amorphous mixed oxide of indium, gallium and zinc in the atomic proportions 1:1:2, O atom (bonded to 1 Ga and 2 Zn; 3.91 Å from the defect) at an O vacancy (charge 0; the missing O was bonded to 1 In, 1 Ga and 2 Zn; nearest metals In at 1.5 Å, Zn at 2.2 Å, Zn at 2.3 Å, Ga at 2.7 Å and Zn at 3.5 Å)
functional: r²SCAN
remark: not checked against measurements; a learned potential made the glass; with the core hole its sign may differ
O 1s binding energy shift in the initial-state approximation, relative to the O mean in the pristine film: -0.57 eV
initial-state contribution to the O 1s binding energy shift, referenced to the same atom with no defect present: -0.15 eV

tantalum incorporated substitutionally at one site in the highest atomic plane of the stepped rhodium (211) surface
functional: rev-vdW-DF2
height of Ta relative to the top atomic plane of the clean surface: -0.02 Å
Δr(Ta) relative to the lattice site: 0.07 Å
nearest-neighbor Ta–Rh distance: 2.53 Å
atoms-in-molecules (AIM) charge of tantalum: 1.21 e
maximum atomic displacement d_max in the host: 0.08 Å

IrAl (Pm-3m), Cl at a vacancy trap on the Ir sublattice, Cl coordinated by 8 Al and 1 Ir, vacancy formation energy included, Cl referenced to Cl2 gas and removed Ir to elemental Ir
functional: PBEsol on rescaled r2SCAN geometries
remark: not checked against measurements; the real crystal is probably full of vacancies, unlike this ideal one
energy of solution ΔE_sol (ZPE not included): 3.88 eV
ZPE-corrected solution energy (ZPE from r2SCAN): 3.90 eV

a bilayer of α-In2Se3-type In2S3 (fourfold side down) on α-In2Se3-type In2S3 (fourfold side up) in AcBbA CbBaC stacking, sites lettered from the bottom, anions in capitals
functional: LDA
remark: not checked against measurements; a layer's own planes slip at some shifts, so it may keep its form only by symmetry
energy relative to AcBbA BaAcB stacking: -0.88 meV per unit cell
vertical distance between the nearest atomic planes of adjacent layers: 2.775 Å
ω_shear (rigid layers): 16.6 cm⁻¹
interlayer breathing frequency ωLB in the rigid-layer model: 24.5 cm⁻¹

bare Cu(111), reaction [C2H3O2]* + Hf(MeCp)2Me(OMe) → Me* + [C2H3O2]Hf(MeCp)2(OMe)* (Hf(MeCp)2Me(OMe) = methoxo(methyl)bis(methylcyclopentadienyl)hafnium) at a full inhibitor layer of acetic acid (bound by AcOH → C2H3O2* + ½ H2; 6.7 per nm²), less one molecule per cell,, 1.48 nm² cell, gas at 10 Pa
functional: transition-state theory on rev-vdW-DF2//r2SCAN+rVV10
remark: not checked against measurements; an unconfirmed saddle; with estimated vibrations
lg(r_net / s⁻¹) per site, competing pathways excluded, T = 150 °C: -13.7
lg(r_net / s⁻¹) per site, competing pathways excluded, T = 250 °C: -11.8
lg(r_net / s⁻¹) per site, competing pathways excluded, T = 350 °C: -10.4

Zr2PbC MAX phase, r2SCAN-relaxed structure
functional: r2SCAN with spin–orbit coupling + Boltzmann transport with a constant relaxation time
remark: the same calculation in r2SCAN missed its lab check on Hall coefficients for a constant mean free path; so anisotropic that a polycrystal's value can lie far from the mean
initial slope dρ_H/dB of the ordinary Hall resistivity for B ∥ a at 295 K (negative if electron-like): -8.14 ×10⁻¹⁰ m³/C
low-field ordinary Hall coeff. (295 K, B ∥ c, n-type negative): -1.46 ×10⁻¹⁰ m³/C
orientationally averaged weak-field ordinary Hall coefficient at 295 K: -5.92 ×10⁻¹⁰ m³/C

A-type La2O3, Si_La, lowest-energy configuration for each charge state
functional: r²SCAN
remark: not checked against measurements
(+/-) transition level above the valence band: 3.96 eV
pressure coefficient of ε(+1/-1) − EV: 19 meV/GPa
pressure coefficient of EC − ε(+1/-1): -17 meV/GPa

gas-phase reaction TaH5 → TaH4 + H
functional: PBE0-D3(BJ)
remark: not checked against measurements
BDE at 298 K: 255.8 kJ/mol
entropy change of the reaction at 298 K and 1 bar: 105 J/(mol K)

GaN (P63mc), In on Ga's site at the inversion domain boundary of the type IDB* on (10-10), charge 0
functional: HSE06 on r2SCAN geometries
remark: not checked against measurements
E_seg at the site nearest the fault plane, negative for binding: 0.032 eV
segregation energy at the lowest-energy site near the fault (negative = bound): -0.008 eV

regular carbon-carbon bond close to the polar-face 4H-SiC/SiO2 interface in model 4, 1.1 Å into the 4H-SiC from interface 1, the Si face, (0001), of 4H-SiC against SiO2, total charge 0, reaction: C-C + NH3 → C-NH2 + H-C
functional: RPBE + transition-state theory with a kT/h prefactor
remark: one path at one site in one model; not checked against measurements
log10 of the forward rate constant (s⁻¹) from the ZPE-corrected barrier at 125 °C: -26.9
log10 of the forward rate constant (s⁻¹) from the ZPE-corrected barrier at 400 °C: -10.4
base-10 logarithm of the reverse rate constant (s⁻¹) including zero-point energy at 125 °C: -8.8
base-10 logarithm of the reverse rate constant (s⁻¹) including zero-point energy at 400 °C: 0.3

bare NiSi(010), in the setting Pnma, whose b is the shortest axis, surface Si atom (bonded to 4 Ni and Si, and to B of the adsorbate; 0.1 Å above the adsorbate-free surface's top heavy atom) beside reacted BF3 (split into BF2 (on Si) and F (on Si)), coverage 0.89 per nm²
functional: RPBE ΔSCF on r2SCAN+rVV10 geometries
remark: its lab check passed, but had no case like this; the thin slab distorts; the surface is metastable, as it has a lower form; other products may be lower
Fermi-referenced Si 2p3/2 XPS binding energy calibrated to a single measured peak: 99.06 eV
Si 2p3/2 BE shift from the substrate signal: -0.62 eV

Si0.75Ge0.25(110)/SiO2 interface with Si0.75Ge0.25 pseudomorphically strained to Si, Si dangling bond (backed by three Si, a centre of the Pb family) near the interface, 0.9 Å into the Si0.75Ge0.25 from interface 1, total charge 0, reaction: Si• + HCl → Si-Cl + H
functional: HISS
remark: one path at one site in one model; the released atom ends up bonded, not free; not checked against measurements
EIS − E(DB⁰) − E(HCl, gas): 1.07 eV
transition-state energy, ETS, with the bare neutral dangling bond and HCl in the gas phase as the energy zero: 1.38 eV
ΔE of reaction, isolated reactants to isolated products: 0.71 eV